Simulation summary

compound	system	functional	remark	contribution of the assigned motion to the band [%]
hydroxylated (101) face of α-cristobalite SiO₂ with 4.9 OH nm⁻² present as single silanols	band of the bend of OH bonded to Si (mixed with the Si-O stretch of OH bonded to Si; motion of the slab's own bonds; the higher in wavenumber of 2 such; one mode per cell) at the reacting site before the step O-HfCl3* + glycol → O-HfCl2(OCH2CH2OH)* + HCl (earlier: HfCl4 binds at O-H and loses Cl as HCl), 1.6 nm² surface cell	r2SCAN+rVV10	-	47
adsorbate-free Ir(111)	band of the skeletal bend at CH bonded to two C and Co (mixed with the bend of CH bonded to two C and Co; the higher in wavenumber of 2 such; one mode per cell) at the reacting site after the step CoCp(CO)2 → Co(C5H5)(CO)* + CO*, 1.0 nm² surface cell	r2SCAN+rVV10	the product may have lower forms	43
amorphous Al₂O₃ slab bearing 7.2 OH per square nanometer of surface	band of the bend of OH bonded to Al (mixed with the Al-O stretch of O bonded to two Al and Hf; one mode per cell) at the reacting site after the step O-H* + HfCl4 → O-HfCl3* + HCl, 1.1 nm² surface cell	r2SCAN+rVV10	one small patch, and a learned potential made the glass; other bonds also changed, which the equation doesn't show; the product may have lower forms	30
otherwise H-terminated Si(110)	band of the antisymmetric deformation of SiH3 bonded to Si (mixed with the antisymmetric deformation of SiH3 bonded to Ge; 2 modes per cell) at the reacting site after the step Si2H6(g) → SiH3* + SiH3* (at two bonded surface atoms (bare Si and bare Ge)), 1.3 nm² surface cell	r2SCAN+rVV10	the product may have lower forms	54
β-Si₃N₄(10-10) (NH₂: 4.5 nm⁻², NH: 4.5 nm⁻²)	band of the Hf-Cl stretch of Cl bonded to Hf (the lower in wavenumber of 2 such; one mode per cell) at the reacting site after the step N-H* + HfCl4 → N-HfCl3* + HCl, 1.3 nm² surface cell	r2SCAN+rVV10	the product may have lower forms; less sure, as it couples to atoms that were held	60
fluorinated rutile TiO2(110), with 5.2 terminal F and 5.2 bridging F per nm²	band of the symmetric Ti-F stretch of F bonded to two Ti (mixed with the motion of the slab's own bonds; 6 modes per cell), 1.1 nm² cell	r2SCAN+rVV10	one of several forms of this termination; less sure, as it couples to atoms that were held	70
bare surface of amorphous InGaZnO₄	band of the rock of CH3 bonded to Al (mixed with the Zn-O stretch of O bonded to Al and three Zn; Al-C stretch of CH3 bonded to Al; the 4th highest in wavenumber of 4 such; one mode per cell) at the reacting site before the step AlMe2* → AlMe* + Me* (earlier: AlMe3 monomer dissociates at its bond to Me), 1.2 nm² surface cell	r2SCAN+rVV10	one small patch, and a learned potential made the glass	40
adsorbate-free Ru(0001)	band of the skeletal bend at Mo bonded to five F and three Ru (mixed with the skeletal bend at Ru bonded to F and 9 Ru; one mode per cell) at the reacting site after the step MoF6 → MoF5* + F*, 1.0 nm² surface cell	r2SCAN+rVV10	the product may have lower forms	52